Calculations on L12 Ni3Pt in #221 with SevenNet-l3i5 (machine-learned potential) yield a formation energy of -0.09 eV per atom. Calculations on CdMnTe2 (cadmium manganese telluride) in #115 with PBE yield a formation energy of -0.31 eV per atom. Calculations on Ba3Fe2Si4O14 in C2 with PBE+U yield a formation energy of -3.01 eV per atom. With PBE+U, we obtain for Na3LiMn8O16 (sodium lithium manganese oxide) in #6 a formation energy of -1.99 eV per atom. With PBEsol, we obtain for Hg2MgSTe2 in #44 a formation energy of -0.43 eV per atom. Calculations on intermetallic Nb2TiRe in #10 with PBEsol yield a formation energy of -0.17 eV per atom. Calculations on Gd2RuMnO6 (gadolinium ruthenium manganese oxide) in #225 with LDA yield a formation energy of -2.47 eV per atom. With PET-OMat-S (machine-learned potential), we obtain for intermetallic CoAg in #65 a formation energy of 0.47 eV per atom. With rVV10, we obtain for NbReMo2S8 (niobium rhenium molybdenum sulfide) in #187 a formation energy of -0.85 eV per atom. Calculations on In2NSb in P3m1 with LDA (remark: doubtful: it includes the strain energy of another functional's geometry) yield a formation energy of 0.25 eV per atom. Calculations on intermetallic GdRu4Sn6 in #121 with PBE+U yield a formation energy of -0.29 eV per atom. Calculations on AsBrHg2 in #156 with optB88-vdW yield a formation energy of -0.16 eV per atom. Calculations on Pb4S3Te in #8 (P1 ordering, 46% unlike pairs) with PET-OMAD-S (machine-learned potential) yield a formation energy of -0.47 eV per atom. With PBEsol, we obtain for Pb2SnTiO6 in P4/mmm a formation energy of -1.95 eV per atom. Calculations on cubic F6K2Si with PBE (remark: doubtful: it includes the strain energy of another functional's geometry) yield a formation energy of -3.19 eV per atom. Experimentally, F6K2Si (Fm-3m) has a formation enthalpy of -2956 kJ/mol (298 K). With r²SCAN+rVV10, we obtain for CGe2Si2Sn in #156 (remark: doubtful: it includes the strain energy of another functional's geometry) a formation energy of 0.36 eV per atom. Calculations on intermetallic MnNiAgIn in #99 with PBE (remark: not the ground state) yield a formation energy of 0.16 eV per atom. Calculations on antiperovskite CSc3Sn with SevenNet-l3i5 (machine-learned potential) yield a formation energy of -0.81 eV per atom. With PBE, we obtain for intermetallic TiFe2Rh2Pt3 in #72 a formation energy of -0.39 eV per atom. Calculations on Zr3TiS8 in Pmm2 with LDA yield a formation energy of -1.43 eV per atom. With PBEsol, we obtain for Fe3ZnN (iron zinc nitride) in #221 (remark: doubtful: it includes the strain energy of another functional's geometry) a formation energy of -0.18 eV per atom. Calculations on C2Ge2Si3Sn in #156 with SevenNet-0 (machine-learned potential) (remark: doubtful: it includes the strain energy of another functional's geometry) yield a formation energy of 0.17 eV per atom. With PBE, we obtain for La2Mn2RhSi5 in Ibam a formation energy of -0.64 eV per atom. With revPBE, we obtain for Ge4SnTe5 in #160 a formation energy of -0.15 eV per atom.